GGA-PBEsol predicts that a (010) film of Ge3O4 (about 12 Å thick, with S for the outermost O) has a computed band gap of 0.78 eV. r²SCAN gives the (010) surface of TlGeI3 [Pnma] (4.3 Å film) an electron affinity of 3.28 eV. r²SCAN predicts that a (10-10) slab of Ti6AuAs2 [No. 189] (film thickness 12.1 Å) has a mean distance to the nearest neighbour of 2.615 Å, a distance between the film's outermost nuclei of 10.47 Å and a shortest distance between two atoms of 2.571 Å. r2SCAN+D4 predicts that Sr5AgO6 [No. 12] has a computed band gap of 0.00 eV. OFR2 gives Pb on the Si site (4-fold site) in Ca2Ni4AlSi3 [No. 21] (site fraction 1/9) a density of states within about 0.4 eV of the Fermi level of 0.615 states/eV per atom. GGA-PBEsol predicts that CrIr3 [No. 194] has a transverse speed of sound in a polycrystal of 3.239 km/s and an elastic Debye temperature of 451.7 K. r2SCAN+rVV10 gives a (101) slab of La2Ni2O5 [No. 84] (film thickness 8.3 Å) an ionization energy of 4.24 eV. r2SCAN-L predicts that Pd substituting for Ir in Ir2Co3 [I4/mmm] (1 in 10) (remark: doubtful: it includes the strain energy of another functional's geometry) has a substitution energy of 0.29 eV. PET-MAD-S 1.6 (machine-learned potential) gives AuAg [No. 187] a volume of 17.6 Å³/atom. HSE gives a (11-20) slab of SrCuGe [No. 194] (film thickness 6.2 Å) a density of states within about 0.2 eV of the Fermi level of 0.347 states/eV per atom. GGA-PBEsol gives V10Co [No. 12] a lowest optical phonon at the zone centre (negative if imaginary) of 175.6 cm⁻¹. r²SCAN gives a (110) slab of W5Ir4Ni [No. 123] (film thickness 3.9 Å) a work function of 4.54 eV. GGA-PBEsol gives VMo2CrN4 [No. 156] a lowest optical phonon at the zone centre (negative if imaginary) of 147.5 cm⁻¹. PET-OMat-S (machine-learned potential) predicts that Ga2S2Se [No. 109] has a volume of 25.9 Å³/atom. B1WC gives neutral interstitial H in CsCl2 [No. 139] (supercell size: 30 atoms) a computed widest gap near the Fermi level of 3.477 eV, a computed gap between filled and empty levels of 3.477 eV and a net spin moment of the cell of 1 μB. rVV10 gives a sheet of TiSnSe2Te2 [P2/m] (2 layers) a density of states within about 0.2 eV of the Fermi level of 0.556 states/eV per atom.